According to r2SCAN-L, monoclinic GeBiTe₃ in P2₁/m has a DOS within ~0.4 eV of EF of 0.524 states/eV per atom.

At the LDA level, Fe substituting for Co in CoCrP2 in P21/m (25% Fe) shows a DOS within ~0.4 eV of EF of 0.747 states/eV per atom.

At the LDA level, the neutral Zn vacancy (V_Zn) (site 1 of 5) in tetragonal InZn₇Sr₂ in P4̄m2 (supercell size: 30 atoms) shows a DOS within ~0.4 eV of EF of 0.485 states/eV per atom.

According to HSE12, Ta incorporated on the Y sublattice (Ta_Y) in hexagonal Ir₂Y in P6₃/mmc (dopant: Ta, 8.33%) has a DOS within ~0.4 eV of EF of 0.381 states/eV per atom.